DFT results

1. lead tetroxide (Pb3O4) (Pbam, #55): DFT-HSE06 formation energy -0.9 eV per atom [measured: Pb3O4 (P42/mbc): formation enthalpy -1.064 eV/atom (298.15 K)]
2. Ca3Te2Se (P6_3/mmc, #194): r²SCAN+rVV10 net magnetic moment 0.0 μB per atom
3. IrGa (C2/m), (10-1) surface: DFT-r2SCAN work function 4.8 eV
4. Lu3Ti2Pt3 (P6_3/mcm, #193): DFT-r2SCAN bulk modulus 114 GPa
5. Nb2Fe2CoSi (Cmcm, #63), (021) face: DFT-r2SCAN surface energy 2.8 J/m²
6. Ga3RhO6 (P2_1/c, #14): DFT-r2SCAN formation energy -1.8 eV per atom
7. Mg8NiRh12CuAs12 (Pm-3m, #221), (110) face: RPBE adsorption energy of H by RPBE -0.69 eV, adsorption energy of CH3 by RPBE 0.38 eV, adsorption energy of H less that of CH3 by RPBE -1.07 eV
8. CsSe4S5 (P-1, #2): DFT-HSE06 theoretical band gap 1.3 eV
9. Ba2CoSi (R3m): DFT-r2SCAN formation energy -0.2 eV per atom
10. TlHf2S4 (Pnma, #62), (100) face: DFT-r2SCAN work function 3.5 eV
11. SrCaEr6Ir14Si14 (P4mm, #99): DFT-r2SCAN bulk modulus 159 GPa
12. Ac4Be3O9 (Aem2, #39): DFT-r2SCAN energy above competing phases 29 meV/atom
13. Mo2GaB2 (I-4m2, #119), neutral Ga vacancy (V_Ga), Ga-rich: DFT-r2SCAN formation energy 0.2 eV
14. Ta2Co3Ga (P63/mmc): DFT-r2SCAN density 12.40 g/cm³, energy above competing phases 103 meV/atom, cohesive energy 5.70 eV/atom, states at Fermi level 0.71 per eV per atom
15. AgHg2BS4 (Pmn2_1, #31), (100) face: band alignment in G0W0 (on r²SCAN's bands) (remark: edges about 0.4 eV higher on a face of like energy) ionisation energy by G0W0 6.72 eV, electron affinity by G0W0 at the most stable face 5.01 eV
16. Mg4N2S (R-3m, #166), La dopant on a Mg site (La_Mg): a hydrogen-like model (on r²SCAN+rVV10's band mass) (remark: a hydrogen-like estimate) defect's deepest level by HSE06, from the nearer band edge 0.02 eV, La's donor level below the conduction-band bottom, by HSE06 0.02 eV
17. RbNa2Y3Hg6 (P4/nmm): r²SCAN+rVV10 formation energy -0.4 eV per atom
18. Gd8Si4O19 (P1, #1): DFT-HSE06 theoretical band gap 4.2 eV
19. W2MoGa (P4/nmm, #129): DFT-r2SCAN density 14.26 g/cm³, cohesive energy 6.12 eV/atom, states at Fermi level 0.62 per eV per atom
20. dibarium stannate (Ba2SnO4) (P4/mmm, #123): DFT-r2SCAN shear modulus 63 GPa, Young's modulus 159 GPa
21. Th3Sc3Hf4Pt7Au3Pb7Sn3 (R3m): r²SCAN+rVV10 net magnetic moment 0.0 μB per atom
22. ordered Na1.5Li1.5Sb (P3m1, #156): r²SCAN+rVV10 bulk modulus 26 GPa
23. orthorhombic-I zirconium oxide (Pbca, #61): DFT-r2SCAN shear modulus 95 GPa, Young's modulus 247 GPa [measured: ZrO2 (monoclinic, P21/c): shear modulus 96.5 GPa; ZrO2 (phase not stated): Young's modulus 200 GPa (ceramic, in tension)]
24. Ni2Cu2Zn3Sn (P6_3/mmc, #194): DFT-HSE06 net magnetic moment 0.0 μB per atom